crystal; symmetry; system; theory; remark; result
amorphous InGaZnO4 (cooled at 270 K/ps); -; "Zn atom (bonded to 4 O; 1.67 Å from the defect) at an O vacancy (charge 0; the missing O was bonded to 1 In, 1 Ga and 2 Zn; nearest metals Zn at 1.7 Å, Zn at 1.7 Å, Ga at 1.7 Å, In at 2.4 Å and In at 3.4 Å)"; LAK on r2SCAN geometries; "such values missed their lab check; a learned potential made the glass; includes a lasting rearrangement of the glass"; ⁶⁷Zn quadrupole coupling C_Q (eQV_zz/h) -21.2 MHz
Al3Ni; Pnma; point defect V_{Al}, site symmetry 1, multiplicity 8; RPBE + dilute-defect thermodynamics with r2SCAN vibrations; the same calculation in r2SCAN missed its lab check on diffusion in compounds; "base-10 logarithm of the equilibrium number of defects per lattice site at 400 °C in the stoichiometric compound -9.7; log10 of the equilibrium defect concentration per lattice site at 400 °C with 0.2 at.% excess Al -11.1; log10 of the equilibrium defect concentration per lattice site at 400 °C with 0.2 at.% excess Ni -8.7"
PtSi; Pnma; single Pt self-diffusion hop by the vacancy mechanism, d = 2.9 Å, Δ(x, y, z) = (0.01, -0.5, -0.38) in fractional coordinates; DFT-r2SCAN; "not checked against measurements; the crystal distorts easily, so it may depend on the cell"; activation barrier for the jump 1.66 eV
gas-phase dissociative ionization e⁻ + Ru(Me-amd)2(CO)2 → Ru(Me-amd)2(CO)⁺ + CO + 2 e⁻; -; Me-amd: N,N'-dimethylacetamidinato; r2SCAN-D4//ωB97X-D3(BJ); not checked against measurements; thermochemical onset at 0 K 8.14 eV